DFT results

- RhSiSe in No. 61: hybrid DFT (HSE06) complexity factor of the holes in HSE06 5.8, hole mass in HSE06, in the lightest direction 0.33 mₑ, hole mass in HSE06, in the heaviest direction 0.85 mₑ, least vertical distance from the holes' band to the next, near its edge, in HSE06 0.00 eV, assured complexity factor of the holes in HSE06 2.1, assured density-of-states mass of the holes in HSE06 1.06 mₑ
- rhombohedral germanium monotelluride: hybrid DFT (HSE06) complexity factor of the holes in HSE06 9.3, hole mass in HSE06, in the lightest direction 0.20 mₑ, hole mass in HSE06, in the heaviest direction 0.32 mₑ, least vertical distance from the holes' band to the next, near its edge, in HSE06 1.52 eV, assured complexity factor of the holes in HSE06 9.3, assured density-of-states mass of the holes in HSE06 0.99 mₑ